Compound  System  Functional  Remark  Soft-mode frequency along a [cm-1]  Soft-mode frequency along b [cm-1]  Soft-mode frequency along c [cm-1]  Soft-mode share of the ionic permittivity along a  Soft-mode share of the ionic permittivity along b  Soft-mode share of the ionic permittivity along c
(W + N)-doped rutile TiO$_2$ (16-f.u. cell, 1 Ti replaced with W, 2 O replaced with N)  lowest-total-energy arrangement found, relaxed lattice and positions, Fmm2, b ≥ a in ideal rutile axes  DFT (PBEsol)  the same calculation in r2SCAN+rVV10 missed its lab check; the cell is polar, so this may be a frozen ferroelectric's response; undoped rutile TiO2 comes out much too soft  41  41  98  0.55  0.55  0.16